First-principles data

CoFePt2 (I4/mmm), (1 0 0)-oriented surface, 9.4-Å-thick slab | hybrid DFT (HSE06) | magnetic moment per atom 1.6 μ_B/atom
BrClCo2Te2 (Pmm2), two-dimensional (2D) nanosheet, 1 ML | DFT (r2SCAN) | magnetic moment per atom 0.0 μ_B/atom
FeMn4Ni5 (C2/m), (1 1 0)-oriented surface, 7.7-Å-thick slab | HSEsol | magnetic moment per atom 2.4 μ_B/atom
FeRhTaZn (F-43m), (1 1 0)-oriented surface, 10.6-Å-thick slab | DFT-PBEsol | magnetic moment per atom 0.1 μ_B/atom
CoHf2Ni6 (C2/m), (0 0 1)-oriented surface, 5.9-Å-thick slab | optPBE-vdW | magnetic moment per atom 0.2 μ_B/atom
Fe2Co2Ni (I4mm), (100) surface, 4.9 Å film | HSEsol (remark: doubtful: the run may have ended in a false, metastable or unconverged electronic or spin state) | magnetic moment per atom 2.3 μ_B/atom
Y3Fe2B2N3 (I4/mmm) | DFT (LDA) | magnetic moment per atom 0.2 μ_B/atom
BaScIrO6 (P312) | r²SCAN+rVV10 | magnetic moment per atom 0.2 μ_B/atom
Co2Ge (Pnma), (100) surface, 4.9 Å film | hybrid DFT (HSE06) | magnetic moment per atom 1.1 μ_B/atom
HfCo6Ga5 (Cmmm) | HISS | magnetic moment per atom 0.5 μ_B/atom
FeNb2O6 (C2/m), (001) surface, 6.0 Å film | r²SCAN+rVV10 | magnetic moment per atom 0.4 μ_B/atom
O2Pr2Te (I4/mmm), (1 0 1)-oriented surface, 7.6-Å-thick slab | DFT-PBEsol | magnetic moment per atom 0.8 μ_B/atom